Computed values

When Au2GeSb [R3m] is calculated with HSE06 hybrid DFT, the near-Fermi-level density of states (DOS, window half-width ≈ 0.2 eV) is 0.402 states/eV per atom and the mean Fermi speed is 9.763 10⁵ m/s. When beta-ditantalum nitride is calculated with DFT (PBEsol), the bulk resistivity at room temperature is 26.7 μΩ·cm. In the lab, Ta2N (phase not stated) shows a resistivity of 263 μΩ cm (293 K). When tetragonal Cs2BiOF5 [I4mm] (same cell size and shape as Cs2SbOF5) is calculated with r2SCAN meta-GGA, the static dielectric constant κ is 5.5. When tetragonal BaMgSn [P4/nmm] is calculated with HSE06 hybrid DFT, the computed E_gap is 0.00 eV. When Ru2IrZn6Pd3 [Cmmm] is calculated with PET-MAD-S 1.6 (machine-learned potential), the highest Γ-point phonon frequency of the simulation cell is 230.3 1/cm. When tetragonal TaWGeSi3 [P4mm] is calculated with PET-MAD-S 1.6 (machine-learned potential), the atomic volume is 14.2 Å^3/atom. We ran HSE03 on tetragonal PdBr4 [I41md] and found that its near-Fermi-level density of states (DOS, window half-width ≈ 0.2 eV) is 0.541 states/eV per atom. We ran HSE06 hybrid DFT on cubic MgTiIrGa [F-43m] (under uniaxial strain of +2% in the [111] direction, other dimensions fixed) and found that its computed E_gap is 1.54 eV. When tetragonal Rh2CdIn [P4/mmm] is calculated with HSE03 (remark: without LO-TO splitting), the highest-frequency Γ mode without LO–TO splitting is 193 1/cm. When cubic IrRhZnGa [F-43m] (-3% isotropic strain within the (110) plane) is calculated with HSE06 hybrid DFT, the near-Fermi-level density of states (DOS, window half-width ≈ 0.2 eV) is 0.186 states/eV per atom, the mean Fermi speed is 11.83 10⁵ m/s, the E(ε) − E(0) is 35.54 meV atom⁻¹ and the average in-plane normal stress (+ tensile, − compressive) is -15.08 GPa. When rhombohedral KAgF2 [R-3m] is calculated with r2SCAN+D4 (remark: doubtful: it includes the strain energy of another functional's geometry), the formation energy is -1.99 eV per atom. When orthorhombic Pt2PdGa [Fmmm] is calculated with DFT (PBEsol), the electron-phonon coupling constant λ is 0.319 and the electron mean free path at room temperature is 6.318 nm. We ran r2SCAN meta-GGA on Ba3Sr4O7 [Immm] and found that its computed E_gap is 2.88 eV. We ran DFT (PBEsol) on Sc3In2AlN6 [Amm2] (remark: doubtful) and found that its direction-averaged hole mass mh (harmonic mean) is 0.579 mₑ. When Ta3Nb2Mo [Cmmm] is calculated with MACE-MPA-0 (machine-learned potential), the formation energy is -0.07 eV per atom. We ran PET-MAD-S 1.6 (machine-learned potential) on orthorhombic Al2NP [Pmn21] (-2% isotropic strain within the (001) plane) and found that its atomic volume is 14.3 Å^3/atom. When tetragonal BaLaCuS4 [I4mm] is calculated with HSE06 hybrid DFT, the near-Fermi-level density of states (DOS, window half-width ≈ 0.2 eV) is 0.262 states/eV per atom, the Voigt–Reuss–Hill shear modulus is 18.14 GPa, the polycrystalline Young's modulus (Hill) is 50.13 GPa, the second-order elastic constant C11 is 105.0 GPa, the second-order elastic constant C12 is 58.15 GPa and the second-order elastic constant C13 is 49.15 GPa. We ran DFT (PBEsol) on trigonal BaSnSeO6 [P312] and found that its second-order elastic constant C33 is 117.7 GPa, its second-order elastic constant C44 is 35.28 GPa, its VRH Poisson's ratio is 0.313, its isotropic aggregate VP is 5.338 km s⁻¹, its polycrystalline transverse sound velocity is 2.784 km s⁻¹ and its Debye temperature ΘD from the average sound velocity is 377.7 K. When orthorhombic HgZn4S3Te2 [Imm2] is calculated with TASK, the electron effective mass is 0.19 mₑ. When monoclinic Zn2HfO4 [C2/m] is calculated with RPA@r2SCAN, the formation energy is -2.55 eV per atom. We ran r2SCAN meta-GGA on tetragonal BaYF5 [P4/mmm] and found that its computed Eg^dir is 7.378 eV. When tetragonal Ba2Zn2AsSbF2 [P4mm] (-1.5% uniaxial strain parallel to [100]) is calculated with GAM, the computed Eg^dir is 0.164 eV. We ran DFT (PBEsol) on tetragonal SrRhGa [P4/nmm] ((001) biaxial strain, ε∥ = +1.5%, ε⊥ = 0) and found that its computed E_gap is 0.00 eV. When tetragonal La2Sc4In3Ga3 [I4/mmm] is calculated with r2SCAN meta-GGA, the ρ_calc is 6.041 g/cm^3, the ⟨dNN⟩ is 3.054 Å, the lattice parameter a is 5.048 Å, the lattice parameter c is 21.82 Å, the average nearest-neighbor distance around In (CN = 13) is 3.260 Å and the average nearest-neighbor distance around Ga (CN = 13) is 3.260 Å. When rhombohedral CaAgAl4Ge2 [R-3m] is calculated with optB88-vdW (remark: doubtful: it includes the strain energy of another functional's geometry), the formation energy is -0.32 eV per atom. We ran HISS on trigonal Ti5TaAl2C4 [P-3m1] and found that its atomic volume is 12.5 Å^3/atom. We ran DFT (PBEsol) on trigonal CaSc2Te3 [P-3m1] and found that its near-Fermi-level density of states (DOS, window half-width ≈ 0.2 eV) is 0.462 states/eV per atom, its Voigt–Reuss–Hill shear modulus is 29.65 GPa, its polycrystalline Young's modulus (Hill) is 76.00 GPa, its second-order elastic constant C11 is 95.79 GPa, its second-order elastic constant C12 is 35.03 GPa and its second-order elastic constant C13 is 43.45 GPa. We ran TM on galena (lead sulfide) [Fm-3m] (+3% uniaxial strain parallel to [110]) and found that its computed E_gap is 0.18 eV. As measured, unstrained PbS (NaCl type, Fm-3m) has a band gap of 0.42 eV. When GeSiC2 [P-4m2] is calculated with r2SCAN meta-GGA, the atomic volume is 11.1 Å^3/atom. We ran r2SCAN meta-GGA on rhombohedral In2CoNiSb2 [R3m] (+1% isotropic strain within the (10-10) plane) and found that its near-Fermi-level density of states (DOS, window half-width ≈ 0.2 eV) is 0.310 states/eV per atom, its E(ε) − E(0) is 1.909 meV atom⁻¹ and its average in-plane normal stress (+ tensile, − compressive) is 1.544 GPa. When tetragonal BaTeSe2 [P4mm] (+2% isotropic strain within the (001) plane) is calculated with r2SCAN meta-GGA, the atomic volume is 32.9 Å^3/atom. We ran PET-MAD-S 1.6 (machine-learned potential) on VAl [Cmcm] and found that its energy per atom referenced to the Cmmm structure is 80.92 meV atom⁻¹.